Computed values

Crystal  Symmetry  System  Functional  Remark  Result
Mg5PtZn4  P4/mmm  neutral Pt antisite on the Zn site (8-fold site), 40-atom cell  rev-vdW-DF2  -  density of states N(E) averaged over approximately E_F ± 0.4 eV 0.299 states/eV per atom
Pt2In3  P-3m1  -  DFT-PBEsol  -  density of states N(E) averaged over approximately E_F ± 0.4 eV 0.239 states/eV per atom
Nb3MoN4  P-6m2  B substituting for N (next to 6 Nb), 1 in 16  DFT-PBEsol  -  density of states N(E) averaged over approximately E_F ± 0.4 eV 0.347 states/eV per atom
TiAgAl2  P4mm  neutral Ag-site vacancy, 32-atom cell  DFT-r2SCAN  -  density of states N(E) averaged over approximately E_F ± 0.4 eV 0.519 states/eV per atom
hexagonal TiB2  -  Ti-site Li, 1 in 8  DFT-HSE06  -  density of states N(E) averaged over approximately E_F ± 0.4 eV 0.142 states/eV per atom
Rb2NaNbOF5  I4mm  neutral F-site vacancy (4-fold site), 30-atom cell  HSEsol  doubtful: the average over energy may be far from the value at the Fermi level itself, and can even change the other way  density of states N(E) averaged over approximately E_F ± 0.4 eV 0.206 states/eV per atom
La4BiAsSe2  P2/m  neutral Se-site vacancy (site 1 of 2), 32-atom cell  HSE03  -  density of states N(E) averaged over approximately E_F ± 0.4 eV 0.430 states/eV per atom
Ca2LaSe3  P-3m1  Se-site S (next to 3 Ca and 3 La), 1 in 12  mBEEF  -  density of states N(E) averaged over approximately E_F ± 0.4 eV 0.323 states/eV per atom
Li3BaTa4O12  Im-3  neutral Ta antisite on the Li site, 40-atom cell  TM  -  density of states N(E) averaged over approximately E_F ± 0.4 eV 0.314 states/eV per atom
ScPd  Pm-3m  -  WC  -  density of states N(E) averaged over approximately E_F ± 0.4 eV 0.719 states/eV per atom
ordered Mg2Sc3Hf0.5Zr0.5  I4/mmm  -  vdW-DF-C09  -  density of states N(E) averaged over approximately E_F ± 0.4 eV 1.105 states/eV per atom; excess enthalpy over a mechanical mixture of P4/mmm Mg2Sc3Hf and P4/mmm Mg2Sc3Zr 1.108 meV/atom
ordered HfS0.25Se0.25Te1.5  Pm  -  rVV10  -  density of states N(E) averaged over approximately E_F ± 0.4 eV 0.382 states/eV per atom; isotropic shear modulus μ (Hill approximation) 15.84 GPa; Hill-averaged Young's modulus 41.13 GPa; Poisson's ratio (Voigt–Reuss–Hill average) 0.298
MgLaCuGa2  I-4m2  Mg-site Cd, 1 in 5  DFT-PBEsol  -  density of states N(E) averaged over approximately E_F ± 0.4 eV 0.507 states/eV per atom
HfRh2Ga  I4/mmm  neutral Hf-site vacancy, 32-atom cell  DFT-HSE06  -  density of states N(E) averaged over approximately E_F ± 0.4 eV 0.287 states/eV per atom
MgWPt2  P4/mmm  Ag substituting for Mg, 1 in 8  DFT-PBEsol  -  density of states N(E) averaged over approximately E_F ± 0.4 eV 0.482 states/eV per atom
delafossite PdCoO2  R-3m  -  rMGGAC  -  density of states N(E) averaged over approximately E_F ± 0.4 eV 0.165 states/eV per atom
CaPtSiGe2  I4mm  Ca-site Cd, 1 in 5  DFT-r2SCAN  -  density of states N(E) averaged over approximately E_F ± 0.4 eV 0.303 states/eV per atom
Mg2ScAu4Al  R-3m  neutral Sc antisite on the Mg site, 32-atom cell  DFT-PBEsol  -  density of states N(E) averaged over approximately E_F ± 0.4 eV 0.383 states/eV per atom
Co8Pt3  C2/m  -  DFT-r2SCAN  -  density of states N(E) averaged over approximately E_F ± 0.4 eV 0.838 states/eV per atom; spin polarization P close to the Fermi level -70.46 %; largest on-site spin moment 2.064 Bohr magnetons
Y8GaGe3Te4  R-3m  -  DFT-r2SCAN  -  density of states N(E) averaged over approximately E_F ± 0.4 eV 0.393 states/eV per atom
Sc5AsSe5  C2/m  -  N12  -  density of states N(E) averaged over approximately E_F ± 0.4 eV 0.358 states/eV per atom
Fe12SiGe3  Pm-3m  -  DFT-PBEsol  -  density of states N(E) averaged over approximately E_F ± 0.4 eV 0.900 states/eV per atom; spin polarization P close to the Fermi level 3.81 %; largest on-site spin moment 2.586 Bohr magnetons; magnetocrystalline anisotropy energy E_MCA (positive favors an easy axis) 0.000 meV/atom; magnetocrystalline anisotropy energy per unit volume (positive values favor an easy axis) 0.000 MJ/m³; M_orb for the most magnetic atomic species 0.030 Bohr magnetons
Zr4FeCo  I422  Hf substituting for Zr, 1 in 16  DFT-r2SCAN  -  density of states N(E) averaged over approximately E_F ± 0.4 eV 0.926 states/eV per atom
Mn4AlSnC2  P-6m2  neutral C-site vacancy, 32-atom cell  DFT-r2SCAN  not the ground state  density of states N(E) averaged over approximately E_F ± 0.4 eV 0.480 states/eV per atom; spin polarization P close to the Fermi level -37.66 %; net spin magnetization integrated over the cell 43.08 Bohr magnetons; largest on-site spin moment 3.101 Bohr magnetons